Simulation summary

r2SCAN run on Ba3InIr3 (#63) finished: E_form = -0.3 eV atom⁻¹
r²SCAN+rVV10 run on Br6H2Pu (#15) finished: E_form = -1.0 eV atom⁻¹